First-principles data

Formula; Case; Method; Remark; Result
clean (110) facet of Mo; "reaction [CH3O3S]* + MoCl5 → Cl* + [CH3O3S]MoCl4* at a full inhibitor layer of methanesulfonic acid (bound by MeSO3H → CH3SO3* + ½ H2; 5.9 per nm²), 1.54 nm² cell"; optB88-vdW//r²SCAN+rVV10; "not checked against measurements; from a constrained structure, not a true saddle; includes a rearrangement of the surface; the top may be a constrained point on the way into the layer"; transition-state energy relative to the separated reactants -0.08 eV
amorphous LaAlO3; reaction La-O + NH3 → La-NH2 + H-O of one molecule with one La-O bond, at one 2.37 Å bond picked for a low product, with the attacked La bonded to 6 O, and the leaving O to 4 La at angles of 96°, 115° and 138° to the bond; r²SCAN+rVV10; "barely checked against measurements; a learned potential made the glass; other bonds change too; probably about 0.2 eV too low, to judge by coupled cluster on molecules; the search is unsure in glasses with a metal; the attacked bond doesn't fully break"; reaction barrier measured from the free molecule and the empty glass 0.87 eV